Q: What does LAK give for AlAsGa3P3 (Pmm2)?
A: The theoretical direct band gap is 2.255 eV.

Q: What does r²SCAN give for the Ti-Pd-Hg compound TiPdHg2 (P4/mmm) (remark: not the ground state)?
A: The net magnetic moment μ is 0.49 μB per atom.

Task: estimate the PET-OMat-S (machine-learned potential) result for the Ir-Ni-Ga compound Ir3NiGa2 (P-3m1).
Answer: Hill shear modulus 93.11 GPa, VRH Young's modulus 246.0 GPa, second-order elastic constant C11 373.8 GPa, second-order elastic constant C12 172.9 GPa, second-order elastic constant C13 144.0 GPa and second-order elastic constant C33 392.2 GPa

Task: estimate the rev-vdW-DF2 result for Br3C6F3 (C2/c).
Answer: atomic volume 17.1 Å3/atom

Q: What does HSE give for Pd2Co8Ni (C2/m)?
A: The net magnetic moment μ is 1.57 μB per atom.

Task: estimate the DFT-LDA result for the potassium osmium sulfide K3OsS4 (I4/mmm).
Answer: net magnetic moment μ 0.00 μB per atom

Task: estimate the r²SCAN result for CsCl-type LuZn (-0.8% isotropic strain within the (001) plane).
Answer: density of states N(E) averaged over approximately EF ± 0.2 eV 0.644 states/eV per atom, average electron speed at the Fermi level 5.176 10⁵ m/s, ΔE vs. the undeformed cell 0.744 meV/atom and mean in-plane normal stress in the tension-positive convention -0.711 GPa

Task: estimate the GGA-PBEsol result for the titanium tungsten chromium nitride TiW2CrN4 (P-6m2).
Answer: density of states N(E) averaged over approximately EF ± 0.4 eV 0.534 states/eV per atom and total energy with respect to the P3m1 configuration with 9% unlike-atom pairs -70.90 meV/atom

Q: What does BEEF-vdW give for Pb7STe6 (C2/m) (remark: doubtful: it includes the strain energy of another functional's geometry)?
A: The formation energy per atom is -0.43 eV/atom.

Task: estimate the HSE result for the Co-Al-Sn compound CoAlSn (I4mm).
Answer: density of states N(E) averaged over approximately EF ± 0.2 eV 0.287 states/eV per atom and average electron speed at the Fermi level 7.569 10⁵ m/s

Q: What does HSE give for Ir3Pt5 (P4/mmm)?
A: The theoretical Eg is 0.00 eV.

Q: What does HSEsol give for the copper silicide Cu6Si (R-3m)?
A: The theoretical Eg is 0.00 eV.